Task: estimate the GGA-PBE result for wurtzite aluminum antimonide (+2% (10-10) biaxial strain) (remark: doubtful).
Answer: static relative permittivity 13.6
In experiments on unstrained AlSb (F-43m), the static permittivity is 11.21 (300 K, from infrared measurement).